Computed values

A Hf atom (bonded to 5 O at 1.95 to 2.42 Å and 1 F at 2.17 Å; bonded to the added F; 0.7 Å into the amorphous HfO2 from the interface) at an O vacancy with added F (charge +1; 1.2 Å into the amorphous HfO2 from the interface) in a stack of amorphous SiO2 capped with amorphous HfO2 was studied in HSE06 ΔSCF (remark: atoms' shifts narrowly missed their lab check; one small model of the interface; includes a wider rearrangement of the stack; the frozen core made Hf's shifts 21% too large in test molecules), where its core-level Hf 4f binding-energy shift (relative to the mean line inside the amorphous HfO2 without the defect) equals 0.54 eV.
Within r²SCAN ΔSCF, Hf on Si's site next to O on N's site in beta-Si3N4 (space group P63/m) (charge +1, on the N site with 3 Si at 1.73 Å, atom: Hf with 4 N at 1.97 to 2.76 Å and 1 O at 2.04 Å, part of the defect) (remark: such values missed their lab check, which had only other elements; the frozen core may make Hf's shifts 10 to 20% too large) is found to have a core-level Hf 4f binding-energy shift (relative to Hf on Si's site at charge 0) of 1.17 eV, an initial-state part of the Hf 4f shift (relative to Hf on Si's site at charge 0) of 1.17 eV and a final-state (screening) part of the Hf 4f shift (relative to Hf on Si's site at charge 0) of 0.00 eV.
A Hf atom (bonded to 6 O at 2.05 to 2.18 Å and 1 H at 2.21 Å; bonded to the added H; 2.8 Å into the monoclinic HfO2(010) from the electrode's outer plane) at H on O's site (1.8 Å into the monoclinic HfO2(010) from the electrode's outer plane) in a stack of W(110)/monoclinic HfO2(010)/W(110) with an excess of 5.6 O atoms nm⁻² was studied in LAK ΔSCF on r²SCAN geometries (remark: atoms' shifts narrowly missed their lab check; one small model of the interface; includes a wider rearrangement of the stack; a final state screened by an electron from the metal, up to 1 eV under the poorly screened one; the shift's zero is unsure by a few tenths of an eV; the frozen core made Hf's shifts 21% too large in test molecules), where its core-level Hf 4f binding-energy shift (relative to the mean line 3 to 5.5 Å from the metal in the monoclinic HfO2(010) without the defect) equals -0.64 eV.
Within r²SCAN ΔSCF on HSE06 geometries, a Hf atom (bonded to 5 O at 1.99 to 2.46 Å and 2 F at 2.16 to 2.26 Å; bonded to the added F; 0.7 Å into the orthorhombic Hf0.5Zr0.5O2 from the interface) at an O vacancy with added 2 F (charge 0; 0.7 Å into the orthorhombic Hf0.5Zr0.5O2 from the interface) in a stack of orthorhombic-phase (100) Hf0.5Zr0.5O2 on top of a-SiO2 (remark: atoms' shifts narrowly missed their lab check; one small model of the interface; the alloy is an ordered stand-in; the frozen core made Hf's shifts 21% too large in test molecules) is found to have a core-level Hf 4f binding-energy shift (relative to the same atom without the defect) of 0.69 eV.
Within PBEsol ΔSCF on HSE06+D3(BJ) geometries, a Hf atom (bonded to 5 O at 1.92 to 2.17 Å; 2.3 Å from the defect's centre; 6.7 Å into the amorphous HfO2 from the interface) at an O vacancy (charge 0; 5.2 Å into the amorphous HfO2 from the interface) in a stack of a-HfO2-coated WS2 monolayer (remark: atoms' shifts narrowly missed their lab check; one small model of the interface; the frozen core made Hf's shifts 21% too large in test molecules) is found to have a core-level Hf 4f binding-energy shift (relative to the mean line inside the amorphous HfO2 without the defect) of -0.43 eV, an initial-state part of the Hf 4f shift (relative to the mean line inside the amorphous HfO2 without the defect) of -0.17 eV and a final-state (screening) part of the Hf 4f shift (relative to the mean line inside the amorphous HfO2 without the defect) of -0.26 eV.
The Hf_La-Ge_La associate in hexagonal La2O3 (charge +2, atom: Hf with 6 O at 2.09 to 2.17 Å, part of the defect) was studied in HSE06 ΔSCF on r²SCAN geometries (remark: such values missed their lab check, which had only other elements; the frozen core may make Hf's shifts 10 to 20% too large), where its core-level Hf 4f binding-energy shift (relative to Hf on La's site at charge +1) equals 0.15 eV.
Within PBEsol ΔSCF on r²SCAN geometries, F on O's site next to Sc on Hf's site in monoclinic HfO2 (space group P21/c) (charge 0, on the O site with 3 Hf at 2.04 to 2.14 Å, atom: Hf with 6 O at 2.03 to 2.22 Å and 1 F at 2.13 Å, 2.1 Å from the defect) (remark: such values missed their lab check, which had only other elements; the frozen core may make Hf's shifts 10 to 20% too large) is found to have a core-level Hf 4f binding-energy shift (relative to the perfect crystal) of 0.27 eV.
The H_i-Y_Hf associate in HfZrO4 (hafnium zirconium oxide) (space group Pc) (polar orthorhombic phase, Hf and Zr in alternate (001) planes, charge -2, atom: Hf with 7 O at 2.08 to 2.37 Å and 1 H at 2.09 Å, 2.1 Å from the defect) was studied in PBEsol ΔSCF on r²SCAN geometries (remark: such values missed their lab check, which had only other elements; the frozen core may make Hf's shifts 10 to 20% too large), where its core-level Hf 4f binding-energy shift (relative to the perfect crystal) equals -0.32 eV.
A Hf atom (bonded to 4 O at 2.07 to 2.12 Å and 3 N at 2.42 to 2.61 Å; 2.6 Å from the defect's centre; 0.8 Å into the amorphous HfO2 from the interface at the N face (000-1) of GaN) at an N dangling bond (backed by three Ga) (charge -1; 0.9 Å into the GaN from the interface at the N face (000-1) of GaN) in a stack of HfO2/GaN(0001) was studied in PBEsol ΔSCF on HSE06 geometries (remark: atoms' shifts narrowly missed their lab check; one small model of the interface; the frozen core made Hf's shifts 21% too large in test molecules), where its core-level Hf 4f binding-energy shift (relative to the mean line inside the amorphous HfO2 without the defect) equals 0.02 eV, its initial-state part of the Hf 4f shift (relative to the mean line inside the amorphous HfO2 without the defect) equals 0.21 eV and its final-state (screening) part of the Hf 4f shift (relative to the mean line inside the amorphous HfO2 without the defect) equals -0.19 eV.